First-principles data

PBE0-D3(BJ) on r²SCAN+rVV10 geometries run on non-crystalline Si4O5N2, reaction Si-O + H2 → Si-H + H-O of one molecule with one Si-O bond, one typical bond, r = 1.62 Å, θ(Si–O–Si) = 124°, nearest neighbors of attacked Si: 3 O and 1 N, of leaving O: 2 Si (remark: not checked against measurements; a learned potential made the glass) finished: encounter complex energy relative to the infinitely separated molecule and glass = -0.09 eV
r²SCAN+rVV10 run on polar o-HfO2 co-doped on the cation sublattice with Y (6.25%) and V (6.25%), stress-free, one SQS (Hf28Y2V2O64), homogeneous switching, polar layers become spacers and spacers become polar (remark: another path to the same state is lower) finished: V‡ per cation site = 35.24 Å³, computed band gap E_g (at the transition state) = 2.40 eV
r²SCAN+rVV10 run on one Zr atom on free-standing monolayer 1H-WS2 with two neighbouring empty S columns, at the transition state for passing through finished: sheet distortion energy (E_dist) = 3.17 eV
r²SCAN+rVV10 run on 16-formula-unit anatase TiO2 cell containing 1 substitutional Pb_Ti and 2 interstitial H_i, most stable arrangement identified, C2 cell fully relaxed at 0 GPa (remark: not checked against measurements) finished: mean titanium–ligand distance = 1.940 Å, CN_eff(Ti) = 5.7, mean lead–ligand distance = 2.417 Å, CN_eff(Pb) = 6, mean hydrogen–ligand distance = 0.970 Å, CN_eff(H) = 1
rev-vdW-DF2 run on the reaction Rh(cod)(Cp)* → Rh(cyclo[CCHCHCHCH])(cod)* + H* on Rh(111) precovered with 7.6 O per nm², 1.57 nm² cell, cod: 1,5-cyclooctadiene (remark: this method missed its lab check on clean surfaces' barriers; the layer has a lower arrangement that the search missed; the layer rearranges into a higher form than its reference, and a lower one may exist; the search may have missed a lower arrangement of the layer) finished: difference in gas-referenced transition-state energy between the covered and clean surfaces (covered − clean) = 0.24 eV
binary-encounter-Bethe (BEB) theory on G0W0 levels//ωB97X-D3(BJ) run on gaseous AlPhCl, name: chloro(phenyl)aluminium (remark: not checked against measurements) finished: total electron-impact ionization cross section Q_ion(10 eV) = 0.482 Å², total electron-impact ionization cross section Q_ion(12 eV) = 1.57 Å², total electron-impact ionization cross section Q_ion(15 eV) = 4.28 Å², total electron-impact ionization cross section Q_ion(20 eV) = 9.04 Å², total electron-impact ionization cross section Q_ion(30 eV) = 15.5 Å², total electron-impact ionization cross section Q_ion(50 eV) = 20.2 Å²
HSE06 run on zircon (O4SiZr), V(O), spin-polarized, total moment 0 μB at charge state +2 and 1 μB at charge state +1 (remark: one charge is never the lowest (negative U); one vibration describes it poorly; such barriers missed their lab check, and real ones can be far lower) finished: ΔE_b for hole capture, q = +1 (classical, from potential energy curves along the configuration coordinate) = 0.33 eV, non-radiative hole-capture barrier by Marcus theory, starting from charge state +1 = 0.27 eV
HSE06 on r²SCAN geometries run on In-Ga-Zn oxide (amorphous, 3:1:2 metal atomic ratio), In atom (with a share of the trapped electrons; neighbours O at 2.03, 2.13, 2.13, 2.30 and 2.40 Å; nearest metal In at 2.90 Å; 2.17 Å from the defect) at an O vacancy (charge 0; the missing O was bonded to 4 In; nearest metals In at 2.0 Å, In at 2.1 Å, In at 2.2 Å, In at 2.6 Å and Ga at 3.5 Å) (remark: such values missed their lab check, which had only other elements; a learned potential made the glass; includes a lasting rearrangement of the glass) finished: ¹¹⁵In C_Q = 311 MHz, quadrupole asymmetry parameter η = 0.58
rev-vdW-DF2 run on reaction Ir(C2H4)2(Cp)* → Ir(C2H4)2* + (Cp)* on Ir(111) precovered with 5.6 NH per nm², supercell area of 1.61 nm² (remark: this method missed its lab check on clean surfaces' barriers; counts from the reactant's rearranged layer; the search may have missed a lower arrangement of the layer; a lower path, on which other bonds change too, may exist; the clean surface's value is doubtful; the saddle is mainly another motion than the bond's breaking; it binds differently on the clean surface) finished: difference in gas-referenced transition-state energy between the covered and clean surfaces (covered − clean) = 1.41 eV
RPBE//rev-vdW-DF2 run on TaF5* + Si* → TaF4* + SiF* step on Si-terminated TaSi2(10-12) bearing a Si precoverage of 11.8 atoms per nm², supercell area of 1.53 nm² (remark: the surface itself rearranges; the barrier may be too low, as DFT didn't follow the whole path; DFT didn't follow the whole path) finished: activation energy relative to the separately adsorbed reactants = 0.93 eV
ωB97M-V/SMD//B3LYP-D4 run on the aqueous cleavage of the Si-N bond of Si(OH)3-N(SiH3)2 (a cluster model of silicon nitride) by H2O2 (keeping its O-O bond), 3 further explicit waters, etchant at 1 mol/L, associative path (remark: this method missed its lab check) finished: Gibbs free energy of the reactant complex relative to the separated reactants at 25 °C = 17.9 kJ/mol, free energy of intermediate 1 (adduct) at 25 °C with respect to the separated reactants = 80.2 kJ/mol, G_rel of the 2nd TS (H transfer, 25 °C, reference: reactants at infinite separation) = 102.1 kJ/mol, ΔG of the second intermediate vs. separated reactants (adduct, 25 °C) = 49.4 kJ/mol, ΔG(separated reactants → Si-N cleavage TS3) at 25 °C = 52.4 kJ/mol, relative Gibbs energy of the post-reaction complex (25 °C, separated reactants as zero) = 15.5 kJ/mol
RPBE on r²SCAN geometries run on Pd2Si (space group P-62m), Sc on Pd's site, the lowest of the inequivalent sites (remark: not checked against measurements) finished: Sc impurity formation energy, referenced to bulk Sc and bulk Pd = -0.79 eV
HSE06-D3(BJ)//r²SCAN+rVV10 run on Cl-covered monoclinic HfO2(-111), 9.2 Cl atoms/nm², reaction Hf(CF3COO)4* → Hf vacancy + Hf(CF3COO)4(g) at a top Hf atom (originally bonded to 4 O and 3 Cl), 1.31 nm² supercell (remark: not checked against measurements; includes the strain of a crowded layer; may include a rearrangement of the surface) finished: ΔE_des of the etch product = 3.24 eV
r²SCAN+rVV10 run on non-crystalline TiSi2O6, reaction Ti-O + NH3 → Ti-NH2 + H-O of one molecule with one Ti-O bond, at one 1.82 Å bond picked for a low transition state, with the attacked Ti bonded to 6 O, and the leaving O to 1 Si and 1 Ti at an angle of 140° to the bond, with the molecule beside it, before it reacts (remark: a learned potential made the glass; other bonds change too) finished: Bader effective charge of the Ti being attacked = 2.28 e, net Bader charge on the departing O = -1.40 e, partial charge (Bader) on the molecule's N = -1.26 e, net Bader charge on the transferring H = 0.46 e
r²SCAN ΔSCF run on amorphous Ga2O3 (a-Ga2O3), Ga atom (neighbours O at 1.84, 1.87, 1.95 and 2.31 Å; H at 1.67 Å; nearest metal Ga at 3.15 Å; 1.67 Å from the defect) at an O vacancy holding one H (charge +1; as H on metal; the missing O was bonded to 3 Ga; nearest metals Ga at 1.7 Å, Ga at 2.1 Å, Ga at 2.3 Å, Ga at 3.3 Å and Ga at 3.3 Å) (remark: not checked against measurements; a learned potential made the glass; without the cell's charged background, about 0.2 eV higher per unit of positive charge) finished: Ga 2p core-level binding energy shift relative to the Ga average in the defect-free film = 0.20 eV
r²SCAN run on In-Ga-Zn oxide (amorphous, 5:1:3 metal atomic ratio), O atom (bonded to 3 In and 1 Zn; 3.43 Å from the defect) at an O vacancy with one H 2.5 Å away (charge -1; as H on metal; the missing O was bonded to 3 In and 1 Zn; the metals nearest to the vacant site are In at 1.6 Å, In at 1.8 Å, Zn at 2.7 Å, In at 2.7 Å and In at 3.3 Å) (remark: not checked against measurements; a learned potential made the glass; metals trap two of the electrons, and in HSE06 such forms are almost never as stable as charge +1; without the cell's charged background, about 0.2 eV higher per unit of positive charge; with the core hole its sign may differ) finished: ΔE_B(O 1s, initial state) with respect to the pristine-film O average = 0.18 eV, initial-state contribution to the O 1s binding energy shift, referenced to the same atom with no defect present = -0.07 eV
r²SCAN+rVV10//rev-vdW-DF2 run on Si2H6 adsorbed on Co/Si-terminated CoSi(100) precovered with 1.9 (EtCp) per nm², 1.56 nm² cell (remark: the same calculation in rev-vdW-DF2 missed its lab check on clean surfaces; it may split as it lands; the slab's lower magnetic state isn't used) finished: surface binding energy of the adsorbate, E_b (negative if bound) = -2.64 eV
RPBE//r²SCAN+rVV10 run on amorphous InGaZnO4 with 6.9 OH per nm², reaction O-H* + SiCl4 → O-SiCl3* + HCl (first ligand exchange), 1.16 nm² cell (remark: r2SCAN+rVV10 missed its lab check on barriers; a higher saddle may lie on the way; one patch of a glass that a learned potential made) finished: E_a as the largest rise from a minimum to a saddle point = -0.55 eV, E_a,rev, largest minimum-to-saddle rise = 0.59 eV
PBEsol run on polar orthorhombic HfO2 (space group 29) with cation-site Al at 12.5% and compensating O vacancies on 3.12% of the O sublattice, -2% biaxially strained (111) film, disorder represented by a single Hf28Al4O62 SQS, concerted polarization flip via Pbcm as the oxygens pass between cations from one side of their plane to the other (remark: the same calculation in r2SCAN+rVV10 missed its lab check; a more distorted form of the stress-free polar phase is lower; real films switch at far lower fields) finished: forward intrinsic coercive field (maximum-slope estimate from the switching path) = 16.3 MV/cm, intrinsic E_c from the steepest slope of the path (backward) = 17.0 MV/cm
PBEsol on HSE06 geometries run on tetragonal O3SrTi (space group I4/mcm, No. 140), Ag(Ti), charge -2, spin 1/2, about Ci symmetry, nucleus: O with 2 Ti at 1.88 to 2.01 Å and 2 Sr at 2.57 to 2.65 Å, 5.9 Å from the atom with the most spin, mean of 2 alike (remark: some of the distortion may be the host's own) finished: isotropic hyperfine interaction with the oxygen-17 nucleus = -3.11 MHz, axial component of the ¹⁷O hyperfine tensor, (A∥ − A_iso)/2 = -1.02 MHz, eQV_zz/h at the ¹⁷O nucleus = -0.44 MHz, atomic spin population (Voronoi partitioning) = 0.006 electrons
transition-state theory on r²SCAN+rVV10 run on non-crystalline GeSe2, one NH3 molecule, at one supercell's bottleneck, with a closest H–Se contact of 2.66 Å and its centre 2.26 Å from the nearest atom of the empty host (remark: not checked against measurements; a learned potential made the glass; may hold only below about 10^2 Pa; one of the path's saddles is unconfirmed, so the barrier may be too low; a lower path may be missing; uncertain by an order of magnitude or more; a real film may be far more permeable) finished: log₁₀ gas permeability in mol·m/(m²·s·Pa), that cell, dilute limit, 25 °C = -21.0
PBEsol run on L10 TiAl(101) / 7 atomic planes of N-terminated rock-salt TiN(111) / L10 TiAl(101) junction, stacked bottom to top, 2:4:2 surface unit cells, max. strain 4%, parallel close-packed directions, aligned electrodes (remark: the same calculation in r2SCAN missed its lab check; an idealized interface) finished: W_adh of the upper TiAl on TiN = 6.67 J/m²
ωB97M-V//ωB97X-D3(BJ) run on removal of CO from gaseous Cr(CO)4(PH3) to leave Cr(CO)3(PH3) (remark: not checked against measurements) finished: 0 K bond dissociation energy = 1.57 eV
LC-ωPBE-D3(BJ)/SMD//B3LYP-D4 run on Ge–O rupture in Ge(GeH3)(OH)2–OGeH3 by HF in aqueous medium (cluster model, native GeOx), extra explicit waters: 3, etchant: 1 M, mechanism: associative, path: alternative to the lowest found (remark: this method missed its lab check) finished: free energy of activation ΔG_act (25 °C, max. rise from reactants or any prior minimum) = 60.7 kJ/mol